Simulation summary

Within hybrid DFT (HSE06), Hf on Mo's site beside a vacancy of Se in free-standing monolayer 2H-MoSe2 (remark: such values missed their lab check) is found to have an ε(-/2-) − E_v of 1.58 eV, an E_c − ε(-/2-) of 0.40 eV and a defect level ε(-1/-2) with respect to the vacuum level of -4.14 eV. Within DFT (r2SCAN), Sn at the symmetric Σ5 (310)[001] tilt GB in Mo (bcc) (substitutional (Mo replaced), solute loading 6.37 atoms per nm²) (remark: the solute changed the boundary's structure) is found to have a shortest Sn–Mo interatomic distance of 2.89 angstrom, a minimum Sn–Sn separation of 3.15 angstrom, a Sn solute Bader net charge of -0.16 e and a GB expansion along the plane normal, referenced to the clean GB of 0.27 angstrom. The reaction [C5H7O2]* + Ru(tmm)(CO)3 → [C5H7O2]Ru(tmm)(CO)2* + CO (Ru(tmm)(CO)3 = tricarbonyl(trimethylenemethane)ruthenium) at a full inhibitor layer of acetylacetone (enol) (bound by Hacac + NH2* → C5H7O2* + NH3; 3.4 per nm²), less one molecule per cell, on non-crystalline Si3N4 with 4.3 surface NH2 and 4.3 surface NH per square nanometer (1.16 nm² supercell, gas pressure 10 Pa) was studied in transition-state theory on ωB97M-V//r²SCAN+rVV10 (remark: not checked against measurements; an unconfirmed saddle; its edge-sharing tetrahedra may be unusually reactive; one patch of a glass that a learned potential made; the slab has a lower form; with estimated vibrations), where its Arrhenius E_a of the reaction from the adsorbed state at 250 °C equals 1.79 eV, its log10 k_fwd (k_fwd in s⁻¹, adsorbed reactant) at 250 °C equals -3.8, its log10 of the reverse rate constant in s⁻¹ at 250 °C equals 5.4 and its log10 of the reactive uptake coefficient at 250 °C equals -15.6. The Cu–vacancy complex (Cu_Zn–V_Zn) in wurtzite ZnO (P63mc) (ground-state configuration in each charge state) was studied in DD-r²SCAN (remark: not checked against measurements), where its ε(-/2-) − E_v equals 1.59 eV, its pressure coefficient of the (-1/-2) transition level relative to the valence band maximum equals 8 meV/GPa and its pressure coefficient of the depth of the (-1/-2) charge transition level below the conduction band edge equals 8 meV/GPa. A top Al atom (originally bonded to 5 F) carrying 2 H (the surface has 2 F fewer) on amorphous AlF3 (surface area of 1.39 nm² per cell) was studied in r²SCAN+rVV10 (remark: a state may be metastable; one site of one small amorphous model), where its Bader partial charge on the aluminum atom equals 2.51 e, its sum of the Bader charges of the ligands equals -1.51 e, its outward relaxation of the Al atom equals -0.02 angstrom, its shortest Al–surface bond length equals 1.83 angstrom and its remaining surface coordination of the Al atom, ligands excluded equals 3. epitaxial Re strained to the in-plane lattice of Ti(0001) was studied in rev-vdW-DF2 (remark: the same calculation in r2SCAN+rVV10 missed its lab check on wetting; the slab's magnetism may be an artefact; a layer relaxed to another structure in this method), where its layer-resolved formation energy per atom, ML 3, relative to unstrained bulk metal equals 0.26 eV. Within CCSD(T)//ωB97X-D3(BJ), gaseous Zr(MeCp) (name: (methylcyclopentadienyl)zirconium) (remark: not checked against measurements; a ground state's spin is unsure) is found to have a vertical ionization energy of 5.33 eV, an AIE of 5.33 eV, a vertical electron affinity of 0.84 eV and an EA (adiabatic) of 0.89 eV. An O atom (bonded to 1 In and 2 Ga; 2.87 Å from the defect) at an O vacancy holding two H (charge +2; as one H on metal and a hydroxyl; the missing O was bonded to 2 Ga and 1 Zn; nearest metals Ga at 1.7 Å, Zn at 1.9 Å, Ga at 2.5 Å, Ga at 3.1 Å and In at 3.5 Å) in a-In–Ga–Zn–O with cation ratio In:Ga:Zn = 1:3:2 was studied in DFT (r2SCAN) (remark: such values missed their lab check; a learned potential made the glass), where its oxygen-17 quadrupolar coupling C_Q equals 5.83 MHz and its EFG asymmetry parameter η equals 0.35. Within B2GP-PLYP-D3(BJ)//ωB97X-D3(BJ), the gas-phase ion-pair formation e⁻ + AcOtBu → (CH3)3COCO⁺ (as loosely held pieces) + CH3⁻ + e⁻ (parent molecule: tert-butyl acetate) (remark: not checked against measurements) is found to have a thermodynamic threshold (T = 0 K) of 9.47 eV. one molecule of CH4 on a freestanding graphene monolayer missing one six-membered ring, with one hydrogen atom on each of the 6 pore-edge atoms was studied in transition-state theory on rev-vdW-DF2 on r²SCAN+rVV10 geometries (remark: not checked against measurements; rough, by a factor of ten or more; no tunnelling), where its log10 of the permeation rate per pore in s⁻¹ from the gas at 1 bar and 25 °C equals -43.4 and its log10 of the permeation rate per pore in s⁻¹ from the gas at 1 bar and 400 °C equals -16.6. Diffusion of Ta-site Ge via Ta vacancies in theta-TaN (path: the lowest for long-range travel within one plane) was studied in DFT-PBEsol (remark: a rival form or path lies close; not checked against measurements), where its lowest principal component of the activation elastic dipole tensor, transition state minus the orientation average of the ground state (positive if the crystal expands) equals 3.5 eV, its second-largest eigenvalue of the migration dipole tensor P_sad − ⟨P_gs⟩, ground state averaged over its orientations, positive sign for dilation equals 7.4 eV and its maximum eigenvalue of the elastic dipole difference P_saddle − ⟨P_gs⟩, with ⟨ ⟩ the average over orientations (positive = expansive) equals 12.0 eV. the aqueous equilibrium [Y(H2O)8]³⁺ + HO2⁻ ⇌ [Y(HO2)(H2O)6]²⁺ + 2 H2O (ligand, in any protonation state: peroxide) was studied in ωB97M-V/SMD//B3LYP-D4 with no outer waters (remark: this method missed its lab check; the method's mean absolute error on like measurements is 8.1 log units), where its common logarithm of the equilibrium binding constant at 25 °C equals 13.9 and its standard molar Gibbs energy of reaction at 25 °C equals -79.3 kJ/mol. An O atom (neighbours Ga at 1.84 Å (which has 4 O), Zn at 2.00 Å (4 O), In at 2.11 Å (5 O)) in amorphous InGaZnO4 generated with a cooling rate of 270 K/ps (defect-free, melt-quenched sample 1, broadened by 1 eV, energy scale aligned to the experimental peak of ZnO) was studied in r²SCAN with half a core hole (remark: such values missed their lab check; a learned potential made the glass), where its oxygen K-edge XAS onset (0.25 Mb cross-section threshold) equals 531.63 eV, its E_centroid (O K-edge XAS, 528–548 eV) equals 538.91 eV, its energy position of peak 1 of 3 in the O K-edge X-ray absorption near-edge structure equals 535.5 eV, its hν at the 2nd of 3 O K-edge absorption maxima equals 538.6 eV and its E_peak (O K-edge absorption, peak 3 of 3) equals 544.8 eV. Within LDA on r²SCAN+rVV10 geometries, an M-phase (P21/c) HfO2 (100) film with 6 layers of metal ions and vacuum on both sides (after adsorption of 4 H2O per 27 Å² on each of the two surfaces) (remark: not checked against measurements) is found to have a relative energy ΔE taking the bulk m-phase (P21/c) and isolated H2O at 0 K as zero of -482.3 meV per cation. Within LAK + Boltzmann transport, CsCl-type NiAl(110) roughened by a two-layer-high mound of about one monolayer of its own atoms (93 Å² surface cell) (remark: the same calculation in r2SCAN missed its lab check on pure metals) is found to have a non-specularity 1 − p of electron scattering (0 if specular) of 0.896, a (ρ_film − ρ_0)·t/2 for a thick film with two identical surfaces, averaged over current directions of 12.46 μΩ cm nm, an excess resistivity × film thickness per surface, thick-film limit, for current flow along [001] of 8.51 μΩ cm nm and an excess resistivity × film thickness per surface, thick-film limit, for current flow along [1-10] of 16.43 μΩ cm nm. Within DFT (r2SCAN), rocksalt-structured GaN with 4.17% of its cation sites taken by Mg and 4.17% by Hf (stress-free, Ga44Mg2Hf2N48 SQS supercell, one configuration) (remark: the same calculation in r2SCAN+rVV10 missed its lab check) is found to have an energy relative to the wurtzite-type (B4) structure of 814.2 meV per formula unit. the gas-phase dissociative ionization e⁻ + AlH3(NCMe) → AlH2(NCMe)⁺ + H + 2 e⁻ (NCMe: acetonitrile) was studied in PBE0-D3(BJ)//ωB97X-D3(BJ) (remark: not checked against measurements), where its thermodynamic threshold (T = 0 K) equals 8.74 eV. a 3-layer stack of InSe in AbbA BccB AbbA stacking (site order bottom to top, uppercase = anion, symmetric double-gate doping, T_el = 300 K, fixed ions) was studied in DFT (LDA) (remark: not checked against measurements), where its carrier fraction in layer 1 (counted from the bottom) at 3×10¹³ cm⁻² hole doping equals 0.28, its carrier fraction in layer 2 (counted from the bottom) at 3×10¹³ cm⁻² hole doping equals 0.44, its carrier fraction in layer 3 (counted from the bottom) at 3×10¹³ cm⁻² hole doping equals 0.28, its carrier fraction in layer 1 (counted from the bottom) at 1×10¹³ cm⁻² hole doping equals 0.27, its carrier fraction in layer 2 (counted from the bottom) at 1×10¹³ cm⁻² hole doping equals 0.47 and its carrier fraction in layer 3 (counted from the bottom) at 1×10¹³ cm⁻² hole doping equals 0.27. gaseous CuO⁻ (singlet, anion of: copper monoxide) was studied in r²SCAN-D4//ωB97X-D3(BJ), where its S–T gap E_triplet − E_singlet (without ZPVE) equals 0.28 eV. Within DFT (r2SCAN), near-interface Ge_Ga in an a-HfO2/a-InGa3Zn2O8 stack (3.3 Å into the a-InGa3Zn2O8 from interface 1) (remark: one site in one model; shallow levels aren't counted; includes a wider rearrangement of the stack) is found to have a thermodynamically stable charge state for all Fermi levels in the gap of amorphous InGa3Zn2O8 of 1 e. Within LC-ωPBE-D3(BJ)/SMD//B3LYP-D4, the aqueous cleavage of the Sn-O bond of Sn(OH)3-OSn(OH)3 (a cluster model of SnO2) by oxalic acid (pathway other than the lowest located, new ligand first coordinates at the metal center, 3 additional waters treated explicitly, 1 molar etchant) (remark: this method missed its lab check; rough, as a constrained structure stands in for a saddle; the metal has fewer neighbors than in many solids, so may react far more easily than its film; the metal may hold too few waters; ωB97M-V's barriers on metals are below measured ones; forms with a further bridge, which can be much lower, were left out) is found to have a largest free energy barrier at 25 °C measured from the reactants or any preceding minimum of 60.0 kJ/mol. Within LAK ΔSCF on r²SCAN geometries, an O atom (neighbours Ga at 1.87 Å (which has 4 O), Ga at 1.91 Å (4 O), Zn at 2.00 Å (4 O), Zn at 2.38 Å (5 O)) in gallium zinc oxide (amorphous, 1 Ga per 2 Zn) (no defects, quench #2) (remark: not checked against measurements; a learned potential made the glass) is found to have a XPS chemical shift ΔE_b of the O 1s level relative to its mean in the defect-free film of 0.34 eV. Within DFT (r2SCAN), migration of the Al interstitial in TaC (Fm-3m) is found to have a Bader charge on Al in the most stable configuration of 2.34 e, a magnetic moment of Al in the lowest-energy state of 0.0 μB, a relaxation volume in the lowest-energy state of 18.5 Å^3, a minimum Al-C distance in the ground state of 1.92 angstrom and a minimum Al-Ta distance in the ground state of 2.35 angstrom. Within LDA on r²SCAN geometries, slip on (101) with slip vector [010] in PtGe (Pnma) (interplanar spacing at the slip plane 1.60 Å, lattice parameters b < a < c) (remark: not checked against measurements) is found to have an unstable stacking energy, atoms relaxed only perpendicular to the fault plane of 797 mJ/m².